Computed values

At the PBEsol level, ZnCd3SeTe3 (Pmm2) shows a hole effective mass m_h* harmonically averaged over directions of 0.142 m₀, a G_VRH of 16.01 GPa, a modulus of elasticity (Hill average) of 43.02 GPa, a Poisson's ratio ν_H in the Hill approximation of 0.343 and a polycrystalline longitudinal sound velocity of 3.401 km s⁻¹.

According to LDA, ordered CsNa0.75Li0.25Se (I-42m) has a hole effective mass m_h* harmonically averaged over directions of 0.948 m₀ and a mixing enthalpy with respect to P4/nmm CsNaSe and P4/nmm CsLiSe of 9.344 meV/atom.

At the PBEsol level, CsInO2 (R3m) shows a hole effective mass m_h* harmonically averaged over directions of 0.873 m₀, a G_VRH of 36.00 GPa, a modulus of elasticity (Hill average) of 95.37 GPa, a C11 of 175.3 GPa and a C12 of 71.46 GPa.

According to r2SCAN, Mg3VO4 (P2/c) (remark: doubtful) has a hole effective mass m_h* harmonically averaged over directions of 3.895 m₀.

According to r2SCAN, ordered In0.5Al0.5P0.25Sb0.75 (P-4m2) has a hole effective mass m_h* harmonically averaged over directions of 0.153 m₀, a G_VRH of 29.98 GPa, a modulus of elasticity (Hill average) of 76.13 GPa, a C11 of 101.5 GPa and a C12 of 22.68 GPa.

At the PBEsol level, Y2SiC2N6 (C2/m) shows a hole effective mass m_h* harmonically averaged over directions of 1.276 m₀ and a frequency of the highest optical mode at Γ in the computed cell of 2018 cm⁻¹.

At the r²SCAN+rVV10 level, SrLa2ZrO6 (R-3) shows a hole effective mass m_h* harmonically averaged over directions of 1.726 m₀.

At the r²SCAN+D3(BJ) level, Sb2S2Se (R-3m) (remark: doubtful) shows a hole effective mass m_h* harmonically averaged over directions of 0.840 m₀.

At the MS0 level, BeHgGe2P4 (I-4) shows a hole effective mass m_h* harmonically averaged over directions of 0.237 m₀.

According to r2SCAN, AgAlSeS (I2_12_12_1) has a hole effective mass m_h* harmonically averaged over directions of 1.043 m₀ and a mixing enthalpy with respect to I-42d AgAlSe2 and I-42d AgAlS2 of 4.661 meV/atom.

According to MS-PBEl, Lu3ScC2Cl4 (Pm) has a hole effective mass m_h* harmonically averaged over directions of 0.949 m₀.

According to MS-PBEl, BaPBiO6 (P312) (remark: doubtful) has a hole effective mass m_h* harmonically averaged over directions of 5.468 m₀.

At the PBEsol level, RbBrCl2 (R-3m) shows a hole effective mass m_h* harmonically averaged over directions of 1.819 m₀, a G_VRH of 5.96 GPa, a modulus of elasticity (Hill average) of 15.52 GPa, a C11 of 21.51 GPa and a C12 of 10.66 GPa.

At the rVV10 level, BaBi2S4 (R-3m) shows a hole effective mass m_h* harmonically averaged over directions of 0.560 m₀, a G_VRH of 21.46 GPa, a modulus of elasticity (Hill average) of 54.58 GPa, a C11 of 81.32 GPa and a C12 of 25.96 GPa.

At the r2SCAN level, Li12BiSb3 (Pm-3m) shows a hole effective mass m_h* harmonically averaged over directions of 0.280 m₀ and a mixing enthalpy with respect to Fm-3m Li3Sb and Fm-3m Li3Bi of 0.578 meV/atom.

According to LDA, NaAgCdSiTe4 (I-4) has a hole effective mass m_h* harmonically averaged over directions of 0.467 m₀.

At the EV93 level, ZrSn2C3 (Imm2) shows a hole effective mass m_h* harmonically averaged over directions of 0.619 m₀.

At the r2SCAN level, TiPt2O6 (P-31m) shows a hole effective mass m_h* harmonically averaged over directions of 1.547 m₀.

At the r²SCAN+D3(BJ)-ATM level, YBiO4 (I41/amd) (remark: doubtful) shows a hole effective mass m_h* harmonically averaged over directions of 1.196 m₀.

At the PBEsol level, RbRhTe2 (R-3m) shows a hole effective mass m_h* harmonically averaged over directions of 0.559 m₀, a G_VRH of 23.80 GPa, a modulus of elasticity (Hill average) of 60.71 GPa, a C11 of 100.9 GPa and a C12 of 31.77 GPa.

According to PBEsol, ordered Mg0.5Hg0.5BeTe2 (P3m1) has a hole effective mass m_h* harmonically averaged over directions of 0.235 m₀, a G_VRH of 16.22 GPa, a modulus of elasticity (Hill average) of 43.52 GPa, a C11 of 68.43 GPa and a C12 of 29.00 GPa.

At the r²SCAN+rVV10 level, CaZn2PBr3 (Pm) (remark: doubtful) shows a hole effective mass m_h* harmonically averaged over directions of 2.119 m₀.

According to r2SCAN, NaAcPb2Se3S (Immm) has a hole effective mass m_h* harmonically averaged over directions of 0.158 m₀, a frequency of the highest optical mode at Γ in the computed cell of 187.8 cm⁻¹ and a mixing enthalpy with respect to I4/mmm NaAcPb2S4 and I4/mmm NaAcPb2Se4 of 1.796 meV/atom.

At the SCAN+rVV10 level, Fe3TiSi2 (P-3m1) shows a hole effective mass m_h* harmonically averaged over directions of 0.564 m₀.